Computed values

Compound	Symmetry	Case	Method	Vibrational energy ħω of S in the fixed host (lowest of three modes) [meV]	Vibrational energy ħω of S in the fixed host (middle of three modes) [meV]	Vibrational energy ħω of S in the fixed host (highest of three modes) [meV]
vanadium disilicide	P6₂22, no. 180	S bound to the V vacancy, S next to 6 Si and 1 V	r2SCAN	29	35	47